optB88-vdW predicts that PbSr$_4$Te$_5$ (I4/mmm, #139) has a m$_h$* (harmonic average over directions) of 0.227 m_e.